DFT results

1. P-site vacancy close to the HfO₂/InP(001) interface (In-terminated substrate), 2.0 Å into the InP from interface 2, the lower cation-terminated (001) face of InP against HfO2, at a site bonded to 4 In: r2SCAN (remark: one site in one model; one charge is only metastable; the same calculation in HSE06 missed its lab check) thermodynamic charge-state transition energy (+2/+1) from the valence band top of InP -0.04 eV